Computed values

amorphous InGaZnO4 cooled from the melt at 270 K/ps, In atom (bonded to 6 O; 2.66 Å from the defect) at interstitial H (charge -1; as H on metal; nearest metals Zn at 1.6 Å, Zn at 2.0 Å, In at 2.7 Å, Ga at 2.8 Å and Zn at 3.1 Å); HSE06 on r2SCAN geometries (remark: such values missed their lab check, which had only other elements; a learned potential made the glass; usually not the lowest form at this charge; includes a lasting rearrangement of the glass); QCC C_Q for In-115: -269 MHz
amorphous In2O3, In atom (bonded to 6 O; 2.66 Å from the defect) (the lower in coupling of 2 such) at an O vacancy holding two H (charge +2; as one H on metal and a hydroxyl; the missing O was bonded to 4 In; nearest metals In at 2.0 Å, In at 2.3 Å, In at 2.4 Å, In at 3.0 Å and In at 3.7 Å); HSE06 on r2SCAN geometries (remark: such values missed their lab check, which had only other elements; a learned potential made the glass); QCC C_Q for In-115: -174 MHz
amorphous InGaZnO_x (In/Ga/Zn molar ratio 3/1/2), In atom (bonded to 5 O and 1 H; to 6 O without the defect; 2.04 Å from the defect) at an O vacancy holding two H (charge +2; as one H on metal and a hydroxyl; the missing O was bonded to 2 In, 1 Ga and 1 Zn; nearest metals In at 2.0 Å, In at 2.2 Å, Ga at 2.2 Å, Zn at 2.9 Å and Ga at 3.4 Å); LAK on r2SCAN geometries (remark: such values missed their lab check, which had only other elements; a learned potential made the glass; the sign means little, as η is near 1); QCC C_Q for In-115: 179 MHz
amorphous InGaZnO_x (In/Ga/Zn molar ratio 2/1/1), In atom (neighbours O at 2.06, 2.09, 2.12 and 2.30 Å; H at 1.85 Å; nearest metal Ga at 3.11 Å; 1.85 Å from the defect) at an O vacancy holding two H (charge 0; as two H on metals; the missing O was bonded to 4 In; nearest metals In at 1.9 Å, In at 2.4 Å, In at 2.6 Å, In at 3.5 Å and In at 3.6 Å); r2SCAN (remark: such values missed their lab check, which had only other elements; a learned potential made the glass; includes a lasting rearrangement of the glass); QCC C_Q for In-115: -114 MHz; η (EFG): 0.89
In-Ga-O in the amorphous phase (In:Ga at. ratio 3:1), In atom (bonded to 5 O at 2.09 to 2.32 Å), quenched structure 4, no defects; r2SCAN with semicore states (remark: such values missed their lab check, which had only other elements; a learned potential made the glass); QCC C_Q for In-115: -137 MHz
amorphous In-Ga-Zn oxide (In:Ga:Zn = 1:4:1), In atom (with a share of the trapped electrons; neighbours O at 2.11, 2.14, 2.15, 2.31 and 2.51 Å; nearest metal In at 2.92 Å; 2.91 Å from the defect) at interstitial H (charge -1; as a hydroxyl; nearest metals Ga at 2.4 Å, Zn at 2.6 Å, In at 2.8 Å, In at 2.9 Å and Ga at 3.2 Å); HSE06 on r2SCAN geometries (remark: such values missed their lab check, which had only other elements; a learned potential made the glass; metals trap two of the electrons, and in HSE06 such forms are almost never as stable as charge +1); QCC C_Q for In-115: 329 MHz; η (EFG): 0.27